Calculated properties

When amorphous Sn0.5Si0.3W0.2O2.2 is calculated with r2SCAN+rVV10 (remark: a learned potential made the glass), the mean Born charge (O) is -1.85 e, the mean Born charge (Si) is 3.41 e, the mean Born charge (Sn) is 4.08 e and the mean Born charge (W) is 4.93 e.

We ran r2SCAN+rVV10 on amorphous In14Se78Sn8 (remark: a learned potential made the glass) and found that its mean Born charge (In) is 2.99 e, its mean Born charge (Se) is -0.86 e and its mean Born charge (Sn) is 3.16 e.

We ran r2SCAN+rVV10 on amorphous Zn0.47Si0.21Sn0.17W0.15O1.68 (remark: a learned potential made the glass) and found that its mean Born charge (O) is -1.89 e, its mean Born charge (Si) is 3.34 e, its mean Born charge (Sn) is 4.06 e, its mean Born charge (W) is 5.10 e and its mean Born charge (Zn) is 2.24 e.

When amorphous (CaO)0.575(Al2O3)0.277(SiO2)0.079(MgO)0.069 is calculated with r2SCAN+rVV10 (remark: a learned potential made the glass), the mean Born charge (Al) is 2.50 e, the mean Born charge (Ca) is 2.32 e, the mean Born charge (Mg) is 1.98 e, the mean Born charge (O) is -1.89 e and the mean Born charge (Si) is 2.88 e.

We ran r2SCAN+rVV10 on amorphous As5Se68Te27 (remark: a learned potential made the glass) and found that its mean Born charge (As) is 1.77 e, its mean Born charge (Se) is -0.52 e and its mean Born charge (Te) is 0.91 e.

When amorphous Ta0.42Hf0.39Al0.19O2.115 is calculated with r2SCAN+rVV10 (remark: a learned potential made the glass), the mean Born charge (Al) is 3.17 e, the mean Born charge (Hf) is 5.03 e, the mean Born charge (O) is -2.36 e and the mean Born charge (Ta) is 5.76 e.

When amorphous Si69Al20Zr11 oxynitride with 31% N is calculated with r2SCAN+rVV10 (remark: a learned potential made the glass), the mean Born charge (Al) is 2.80 e, the mean Born charge (N) is -2.23 e, the mean Born charge (O) is -1.90 e, the mean Born charge (Si) is 3.28 e and the mean Born charge (Zr) is 4.33 e.

We ran r2SCAN+rVV10 on amorphous Zn0.8Ge0.2O1.2 (remark: a learned potential made the glass) and found that its mean Born charge (Ge) is 3.24 e, its mean Born charge (O) is -1.95 e and its mean Born charge (Zn) is 2.10 e.

When amorphous Te0.5As0.4Ge0.1 is calculated with r2SCAN+rVV10 (remark: a learned potential made the glass), the mean Born charge (As) is 0.55 e, the mean Born charge (Ge) is 1.94 e and the mean Born charge (Te) is -0.82 e.

When a-Zn₀.₆₈Ge₀.₁₉In₀.₁₃O₁.₂₆ is calculated with r2SCAN+rVV10 (remark: a learned potential made the glass), the mean Born charge (Ge) is 3.34 e, the mean Born charge (In) is 3.19 e, the mean Born charge (O) is -1.98 e and the mean Born charge (Zn) is 2.11 e.

We ran r2SCAN+rVV10 on an amorphous solid of 66.7% SiO2, 33.3% PbO by moles (remark: a learned potential made the glass) and found that its mean Born charge (O) is -1.86 e, its mean Born charge (Pb) is 2.70 e and its mean Born charge (Si) is 3.33 e.

We ran r2SCAN+rVV10 on amorphous Si61Al15Mg13Ca11 oxynitride with 45% N (remark: a learned potential made the glass) and found that its mean Born charge (Al) is 2.71 e, its mean Born charge (Ca) is 2.44 e, its mean Born charge (Mg) is 2.07 e, its mean Born charge (N) is -2.24 e, its mean Born charge (O) is -1.90 e and its mean Born charge (Si) is 3.09 e.

When amorphous As18S39Se43 is calculated with r2SCAN+rVV10 (remark: a learned potential made the glass), the mean Born charge (As) is 1.76 e, the mean Born charge (S) is -0.65 e and the mean Born charge (Se) is -0.17 e.

When amorphous SiAlOxNy (Si:Al = 56:44, O:N = 91:9) is calculated with r2SCAN+rVV10 (remark: a learned potential made the glass), the mean Born charge (Al) is 2.74 e, the mean Born charge (N) is -2.01 e, the mean Born charge (O) is -1.73 e and the mean Born charge (Si) is 3.15 e.

We ran r2SCAN+rVV10 on amorphous SiZrOxNy (Si:Zr = 94:6, O:N = 7:93) (remark: a learned potential made the glass) and found that its mean Born charge (N) is -2.51 e, its mean Born charge (O) is -2.14 e, its mean Born charge (Si) is 3.32 e and its mean Born charge (Zr) is 4.56 e.

We ran r2SCAN+rVV10 on amorphous Ga68In32 oxide (remark: a learned potential made the glass) and found that its mean Born charge (Ga) is 2.95 e, its mean Born charge (In) is 3.26 e and its mean Born charge (O) is -2.04 e.

We ran r2SCAN+rVV10 on amorphous Hf76Si24 oxide (remark: a learned potential made the glass) and found that its mean Born charge (Hf) is 4.86 e, its mean Born charge (O) is -2.27 e and its mean Born charge (Si) is 3.58 e.

We ran r2SCAN+rVV10 on amorphous La0.53Si0.3Ta0.17O1.82 (remark: a learned potential made the glass) and found that its mean Born charge (La) is 4.10 e, its mean Born charge (O) is -2.24 e, its mean Born charge (Si) is 3.29 e and its mean Born charge (Ta) is 5.40 e.

When amorphous N52Si48 at 2.686 g/cm³ is calculated with r2SCAN+rVV10 (remark: a learned potential made the glass), the mean Born charge (N) is -2.62 e and the mean Born charge (Si) is 2.84 e.

We ran r2SCAN+rVV10 on amorphous B61C21N18 (2.033 g/cc) (remark: a learned potential made the glass) and found that its mean Born charge (B) is 1.26 e, its mean Born charge (C) is -1.65 e and its mean Born charge (N) is -2.33 e.

When amorphous Hf91Zr9 oxynitride with 46% N is calculated with r2SCAN+rVV10 (remark: a learned potential made the glass), the mean Born charge (Hf) is 4.90 e, the mean Born charge (N) is -3.34 e, the mean Born charge (O) is -2.74 e and the mean Born charge (Zr) is 4.97 e.

When amorphous Zr0.63Si0.29Y0.08O1.96 is calculated with r2SCAN+rVV10 (remark: a learned potential made the glass), the mean Born charge (O) is -2.27 e, the mean Born charge (Si) is 3.51 e, the mean Born charge (Y) is 3.93 e and the mean Born charge (Zr) is 4.93 e.

When amorphous Al0.82Sr0.13Zr0.05O1.46 is calculated with r2SCAN+rVV10 (remark: a learned potential made the glass), the mean Born charge (Al) is 2.72 e, the mean Born charge (O) is -1.90 e, the mean Born charge (Sr) is 2.48 e and the mean Born charge (Zr) is 4.35 e.

We ran r2SCAN+rVV10 on a-Zr₀.₈₈Y₀.₁₂Ox (remark: a learned potential made the glass) and found that its mean Born charge (O) is -2.59 e, its mean Born charge (Y) is 4.02 e and its mean Born charge (Zr) is 5.16 e.

We ran r2SCAN+rVV10 on amorphous Si0.67La0.33O1.835 (remark: a learned potential made the glass) and found that its mean Born charge (La) is 3.98 e, its mean Born charge (O) is -1.90 e and its mean Born charge (Si) is 3.24 e.

We ran r2SCAN+rVV10 on amorphous Sn0.56Hf0.23Al0.21O1.895 (remark: a learned potential made the glass) and found that its mean Born charge (Al) is 3.00 e, its mean Born charge (Hf) is 4.83 e, its mean Born charge (O) is -2.13 e and its mean Born charge (Sn) is 4.10 e.

When amorphous Ta0.7La0.3O2.2 is calculated with r2SCAN+rVV10 (remark: a learned potential made the glass), the mean Born charge (La) is 4.44 e, the mean Born charge (O) is -2.45 e and the mean Born charge (Ta) is 5.80 e.

When amorphous Nb0.61Zr0.39O2.305 is calculated with r2SCAN+rVV10 (remark: a learned potential made the glass), the mean Born charge (Nb) is 6.06 e, the mean Born charge (O) is -2.55 e and the mean Born charge (Zr) is 5.53 e.

When amorphous Hf78Si22 oxynitride with 50% N is calculated with r2SCAN+rVV10 (remark: a learned potential made the glass), the mean Born charge (Hf) is 4.76 e, the mean Born charge (N) is -3.06 e, the mean Born charge (O) is -2.54 e and the mean Born charge (Si) is 3.45 e.

When amorphous Si0.39Al0.36B0.25O1.695 is calculated with r2SCAN+rVV10 (remark: a learned potential made the glass; the cells have voids), the mean Born charge (Al) is 2.69 e, the mean Born charge (B) is 2.19 e, the mean Born charge (O) is -1.62 e and the mean Born charge (Si) is 3.18 e.

When amorphous Nb0.78La0.22O2.28 is calculated with r2SCAN+rVV10 (remark: a learned potential made the glass), the mean Born charge (La) is 4.65 e, the mean Born charge (Nb) is 5.93 e and the mean Born charge (O) is -2.47 e.

When amorphous Bi16Nb15Te69 oxide is calculated with r2SCAN+rVV10 (remark: a learned potential made the glass), the mean Born charge (Bi) is 4.60 e, the mean Born charge (Nb) is 6.21 e, the mean Born charge (O) is -2.34 e and the mean Born charge (Te) is 4.34 e.